compound	space group	system	method	remark	result
rutile TiO2–HfO2 with (101) superlattice ordering	-	periodic 2/1 stack of cation planes, vanishing stress tensor, sp. gr. P21/c	r2SCAN+rVV10	not checked against measurements; the rutile cell can't hold a distortion that may lower it	effective coordination number of Hf 6; maximum displacement of hafnium atoms from their ideal sites 0.00 angstrom; maximum displacement of oxygen atoms from their ideal sites 0.14 angstrom
surface reaction of acac ligands with adsorbed N2H4 to adsorbed Hacac and NH2NH on Ru(10-11)	-	Hacac: acetylacetone (enol), acac: acetylacetonate	harmonic transition-state theory on optB88-vdW//rev-vdW-DF2	the same calculation in rev-vdW-DF2 missed its lab check on barriers; the barrier may be too low, as DFT didn't follow the whole path	log10 of the forward reaction rate per site in s⁻¹ at unit coverages and 200 °C 5.2; log10 of the forward reaction rate per site in s⁻¹ at unit coverages and 300 °C 6.5; log10 of the forward reaction rate per site in s⁻¹ at unit coverages and 400 °C 7.5; 300 °C reverse rate constant per site at unit coverages, log10(k/s⁻¹) 6.5
clean (110) surface of molybdenum	-	MoO2Cl2 adsorbed on a full inhibitor layer of (diethylamino)trimethylsilane (bound by SiMe3(NEt2) → C4H10N* + SiC3H9*; 1.3 per nm²), less one molecule per cell,, 1.54 nm² supercell	r2SCAN+rVV10	not checked against measurements	non-dissociative adsorption energy (negative if bound) -4.85 eV
isolated system of one neutral hydrogen atom and one neutral tungsten atom	-	lowest electronic state found, relative to the separated-atom limit	scalar-relativistic PBE0	not checked against measurements; lacks spin-orbit coupling, which matters here	interatomic potential energy U(r) at r = 0.45 Å 176.5 eV; interatomic potential energy U(r) at r = 0.5 Å 130.1 eV; interatomic potential energy U(r) at r = 0.6 Å 73.10 eV; interatomic potential energy U(r) at r = 0.7 Å 42.48 eV; interatomic potential energy U(r) at r = 0.8 Å 25.04 eV; interatomic potential energy U(r) at r = 0.9 Å 14.54 eV
SrRh6As4	P-6m2	DFT-r2SCAN optimised crystal structure	r2SCAN + SOC + Boltzmann transport with a constant mean free path	the same calculation in r2SCAN missed its lab check	apparent carrier conc. n_Hall at 295 K (from magnitude of avg. RH) 10.4 ×10²² cm⁻³; Hall mobility at 295 K divided by the mean free path in nm 0.311 cm2/V·s
Al(acac)(CH3) adsorbed on Rh(211)	-	acac: acetylacetonate	rev-vdW-DF2	this method missed its lab check	formation energy referenced to solid Al and gas-phase CH4, H2O and H2 1.14 eV
amorphous In-Zn oxide (In:Zn = 1:5)	-	O atom (neighbours Zn at 1.93 Å (which has 4 O), In at 2.09 Å (5 O), In at 2.13 Å (4 O), Zn at 2.35 Å (5 O); 3.63 Å from the defect) at an O vacancy holding one H (charge 0; as H on metal; the missing O was bonded to 2 In and 1 Zn; nearest metals In at 2.3 Å, Zn at 2.5 Å, Zn at 2.6 Å, In at 2.7 Å and In at 2.8 Å)	LAK on r2SCAN geometries	a learned potential made the glass; the structure isn't a minimum in HSE06; this form is never the stable one in HSE06	integrated s spin density within the atom's PAW sphere 0.005 electrons; p-orbital spin population in the atom's PAW sphere 0.051 electrons
the reactant complex of the gas-phase reaction Al(CH3CH(CH3)O)(CH3)2 + Si(O)(OSiH3)2 → Al(OSi(OSiH3)2(OCH(CH3)2))(CH3)2	-	singlet; second reactant: a molecular model of a silanone, which is an Si=O; surface modeled: silica	PBE0-D3(BJ)//ωB97X-D3(BJ)	not checked against measurements	relative enthalpy ΔH at 298 K (isolated reactants taken as zero) -238.2 kJ mol⁻¹
amorphous InGaZnO4	-	O atom (bonded to 3 In and 1 Zn; 3.08 Å from the defect) at an O vacancy (charge 0; the missing O was bonded to 2 In and 2 Zn; nearest metals In at 1.4 Å, Zn at 1.8 Å, In at 2.4 Å, Zn at 2.8 Å and In at 3.8 Å)	HSE06 on r2SCAN geometries	such values missed their lab check; a learned potential made the glass	¹⁷O quadrupole coupling C_Q (eQV_zz/h) -2.42 MHz
rutile magnesium fluoride	P42/mnm	P interstitial defect (P(i))	r2SCAN with HSE06 band edges	a lower state may be missing; an unsure finite-size correction	no-phonon line energy for electron trapping by the defect in charge state +2 4.89 eV; relaxation energy for electron capture in charge state +2 2.41 eV; average phonon energy for electron capture in charge state +2 54 meV; Huang–Rhys factor S (lower bound, electron capture, q = +2) 45.0; classical barrier height Eb for radiationless electron capture at defect charge +2 0.64 eV; luminescence band width at room temperature for capture of an electron by the defect with charge +2 0.96 eV
amorphous In-Zn oxide (In:Zn = 1:1)	-	36 In atoms, defect-free, quenched sample 4	HSE06 on r2SCAN geometries	such values missed their lab check, which had only other elements; a learned potential made the glass	mean absolute ¹¹⁵In quadrupolar coupling constant C_Q over all sites 213 MHz; mean indium-115 quadrupolar coupling magnitude C_Q for the 13 atoms with 5 oxygen nearest neighbours 251 MHz; mean indium-115 quadrupolar coupling magnitude C_Q for the 23 atoms with 6 oxygen nearest neighbours 191 MHz
antiferrodistortive strontium titanate	-	Mg at the Ti position (MgTi), charge state -2	r²SCAN	-	mean Bader charge on 6 O atoms at 2.0 Å from the defect centre -1.33 e; mean Bader charge on 3 Sr atoms at 3.3 Å from the defect centre 1.62 e; mean Bader charge on 5 Sr atoms at 3.4 Å from the defect centre 1.62 e; q_Bader(Ti) for one atom 3.8 Å from the defect center 2.27 e; mean Bader charge on 2 Ti atoms at 3.9 Å from the defect centre 2.27 e
Y,Ti-codoped polar orthorhombic (Pca2_1) Hf0.5Zr0.5O2 with Y on 6.25% and Ti on 3.12% of the cation sites and compensating vacancies on 1.56% of the O sites	-	fully relaxed Zr15Hf14Y2TiO63 supercell, one special quasi-random structure	r2SCAN+rVV10	-	V per cation 33.79 Å3; d_polar, anion average, referenced to fluorite sites 0.265 angstrom
unimolecular decomposition of gaseous Nb(NH2)⁺ to NH2⁺ and atomic niobium	-	-	ωB97M-V//ωB97X-D3(BJ)	not checked against measurements	reaction energy for dissociation at 0 K 8.50 eV
unimolecular decomposition of the free SiF3(O2CH) cation to F + SiF2(O2CH)⁺	-	-	ωB97M-V//ωB97X-D3(BJ)	not checked against measurements	reaction energy for dissociation at 0 K 2.66 eV
HfS2 bilayer with antiparallel layers shifting laterally from AbC AcB to AbC BaC stacking order	-	vertical pressure Pz = 4 GPa, site labels in bottom-up order, uppercase anions	r2SCAN+rVV10	not checked against measurements	line energy of a shear domain wall in the Frenkel-Kontorova model 1.147 eV/nm; tensile domain wall energy (Frenkel-Kontorova model) 1.788 eV/nm; FK-model width of a tensile domain boundary 4.60 nm
Au3Cd	Pm-3m	DFT-r2SCAN optimised crystal structure	r2SCAN + Boltzmann transport with a constant mean free path	this method missed its lab check	ordinary low-field Hall coefficient RH at 295 K (negative for electrons) -0.648 ×10⁻¹⁰ m³/C
clean (111) surface of copper	-	reaction Hf(NO3)4 → HfN4O12* (with its ring open) at a full inhibitor layer of acetic acid (bound by AcOH → C2H3O2* + ½ H2; 6.7 per nm²), less one molecule per cell,, 1.48 nm² supercell	r2SCAN+rVV10	the inhibitors move aside, over an unknown barrier	transition-state Bader charge of the reacting O atom -0.89 e; transition-state Bader charge of the reacting N atom 0.38 e
Pd3TlH	Pm-3m	DFT-r2SCAN optimised crystal structure	PBEsol + Boltzmann transport with a constant mean free path	not checked against measurements	[ρ(B) − ρ(0)]/ρ(0) (orbital, B ⊥ J, mean of three axes, Bλ = 100 T nm) 1.4 %; [ρ(B) − ρ(0)]/ρ(0) (orbital, B ⊥ J, mean of three axes, Bλ = 1000 T nm) 59 %; orbital LMR at B × MFP = 100 T nm (mean of three axes) 0.31 %; orbital LMR at B × MFP = 1000 T nm (mean of three axes) 8.4 %
reaction Fe(C2H4)(CO)3(g) + e⁻ → Fe(C2H4)(CO)2⁻(g) + CO⁺(g) + e⁻	-	-	B2GP-PLYP-D3(BJ)//ωB97X-D3(BJ)	not checked against measurements; a ground state's spin is unsure; spin-contaminated	thermochemical onset at 0 K 14.06 eV
an isolated pair of neutral S and K atoms	-	lowest electronic state found, head-on collision, by centre-of-mass energy	scalar-relativistic r2SCAN	not checked against measurements	apsis of the collision at 1 eV 1.876 angstrom; apsis of the collision at 3 eV 1.755 angstrom; apsis of the collision at 10 eV 1.512 angstrom; apsis of the collision at 30 eV 1.232 angstrom; apsis of the collision at 100 eV 0.959 angstrom; apsis of the collision at 300 eV 0.694 angstrom
polar orthorhombic (Pca21) HfO2 with Nd on 6.25% of the cation sites and compensating vacancies on 1.56% of the O sites	-	fully relaxed, one Hf30Nd2O63 SQS, lowest unconstrained polarization switching pathway found for 32 f.u.	HSE06 on r2SCAN+rVV10 geometries	not checked against measurements	polarization switching barrier 58.2 meV per formula unit
single-layer Ga2Se3 with an α-In2Se3-type structure	-	uniform polarization reversal at fixed lattice	LDA	not checked against measurements; the gap closes away from the polar form, so it's sensitive to the k-mesh	switching barrier 92.82 meV per 5-atom cell
amorphous InGaZnO_x (In/Ga/Zn molar ratio 1/2/1)	-	O atom (bonded to 2 Ga and 1 Zn; to 3 Ga and 1 Zn without the defect; 2.49 Å from the defect) at an O vacancy holding one H (charge +1; as H on metal; the missing O was bonded to 1 In, 2 Ga and 1 Zn; nearest metals Ga at 1.8 Å, Ga at 2.1 Å, In at 2.2 Å, Zn at 2.4 Å and Zn at 3.6 Å)	r²SCAN	not checked against measurements; a learned potential made the glass; without the cell's charged background, about 0.2 eV higher per unit of positive charge; with the core hole its sign may differ	initial-state O 1s core-level binding energy shift relative to the O average in the defect-free film 0.00 eV; O 1s binding energy shift without final-state effects, relative to the same atom in the absence of the defect 0.22 eV